DFT results

Q: What does r²SCAN+rVV10 give for the (0001) surface of Li2TlMgSbSe4 in R3m (remark: may be polar)?
A: The surface energy σ is 0.40 J/m2.

Task: estimate the DFT (r2SCAN) result for the (331) surface of double perovskite NaBa2OsO6.
Answer: surface energy σ 0.79 J/m2

Task: estimate the DFT (r2SCAN) result for the (101) surface of Mo5PtGe2 in I4/mcm.
Answer: surface energy σ 2.11 J/m2

Task: estimate the DFT (r2SCAN) result for the (01-11) surface of ordered W1.5Mo1.5Al in R32.
Answer: surface energy σ 3.30 J/m2

Task: estimate the DFT (r2SCAN) result for the (110) surface of NiZnAs in F-43m (spin-unpolarized).
Answer: surface energy σ 1.13 J/m2

Q: What does DFT (r2SCAN) give for the (10-1) surface of Y2AlGe in P21/m?
A: The surface energy σ is 0.92 J/m2.

Q: What does DFT (r2SCAN) give for the (101) surface of NbVCo2Si2 in P-4m2 (spin-unpolarized) (remark: may be polar)?
A: The surface energy σ is 2.52 J/m2.

Q: What does DFT (r2SCAN) give for the (011) surface of B5CN4 in Pmma?
A: The surface energy σ is 2.72 J/m2.

Task: estimate the DFT (r2SCAN) result for the (21-30) surface of Mg2Ni3Pt in P6_3/mmc.
Answer: surface energy σ 1.72 J/m2

Q: What does DFT (r2SCAN) give for the (10-12) surface of ScHf in P-6m2?
A: The surface energy σ is 1.69 J/m2.

Task: estimate the DFT (r2SCAN) result for the (211) surface of SrLaRu2O6 in Pmn21.
Answer: surface energy σ 1.37 J/m2

Task: estimate the DFT (r2SCAN) result for the (100) surface of Ta26C27 in Fm-3m.
Answer: surface energy σ 1.50 J/m2

Q: What does DFT (r2SCAN) give for the (101) surface of ScNiIn in Pmma (spin-unpolarized)?
A: The surface energy σ is 1.37 J/m2.

Task: estimate the DFT (r2SCAN) result for the (112) surface of Au3Zn in I4/mmm.
Answer: surface energy σ 0.94 J/m2

Task: estimate the DFT (r2SCAN) result for the (010) surface of SrCaAgIO6 in P21.
Answer: surface energy σ 0.86 J/m2

Task: estimate the DFT (r2SCAN) result for the (100) surface of Ti3Ir2SnO in Fd-3m.
Answer: surface energy σ 1.88 J/m2

Q: What does DFT (r2SCAN) give for the (201) surface of Cu2NiSi in P2_1/m (spin-unpolarized)?
A: The surface energy σ is 1.42 J/m2.

Q: What does r²SCAN+rVV10 give for the (13-3) surface of GaAlTe3 in Cc?
A: The surface energy σ is 0.51 J/m2.

Q: What does r²SCAN+rVV10 give for the (100) surface of Mg2SnGeP4 in Pc?
A: The surface energy σ is 0.82 J/m2.

Task: estimate the DFT (r2SCAN) result for the (10-10) surface of wurtzite aluminum phosphide in P6_3mc.
Answer: surface energy σ 0.92 J/m2

Q: What does DFT (r2SCAN) give for the (111) surface of Rb2Ta2MoTeO12 in C2?
A: The surface energy σ is 0.88 J/m2.

Q: What does DFT (r2SCAN) give for the (001) surface of NiCu2Be2 in I4/mmm (spin-unpolarized)?
A: The surface energy σ is 1.86 J/m2.

Task: estimate the DFT (r2SCAN) result for the (041) surface of TbFeAl2 in Cmcm.
Answer: surface energy σ 1.43 J/m2

Q: What does DFT (r2SCAN) give for the (101) surface of LiCu2Se2 in P-42_1m?
A: The surface energy σ is 0.42 J/m2.